## NH2/NH-terminated amorphous Si3N4 after structural rearrangement, one impact of a neutral 25 eV O atom, incident along the normal, on a line that passes 1.12 Å from N 4.2 Å below the top and 0.41 Å from Si 5.2 Å below the top, slab at 0 K, depths below the host's highest atom, negative above it
r2SCAN molecular dynamics results
remark: one trajectory, not a mean; a learned potential made the glass
depth of the projectile (at 22.2 fs): 2.89 Å
depth of the projectile (at 25.7 fs): 3.52 Å
depth of the projectile (at 31.1 fs): 4.28 Å
depth of the projectile (at 37 fs): 4.39 Å
depth of the projectile (at 65.2 fs): 4.81 Å
depth of the projectile (at 123.9 fs): 4.61 Å

## bare Si(100), with buckled dimers (p(2×2)), one impact of a neutral 25 eV Ar atom, incident at 75° from the normal, on a line that passes 1.56 Å from Si at the top and 1.55 Å from Si 0.7 Å below the top, slab at 0 K, depths below the host's highest atom, negative above it
r2SCAN molecular dynamics results
remark: one trajectory, not a mean
depth of the projectile (at 1.2 fs): -3.05 Å
depth of the projectile (at 7.1 fs): -2.89 Å
depth of the projectile (at 13 fs): -2.72 Å
depth of the projectile (at 18.9 fs): -2.55 Å
depth of the projectile (at 24.8 fs): -2.38 Å
depth of the projectile (at 30.7 fs): -2.22 Å